1. phenacite-type zinc germanate, gap: own, wavelength: 589, thickness: 500: r2SCAN with independent particles and r2SCAN's gap, where absorption reaches 1 per μm photon energy at which the absorption coefficient reaches 1 μm⁻¹ 2.80 eV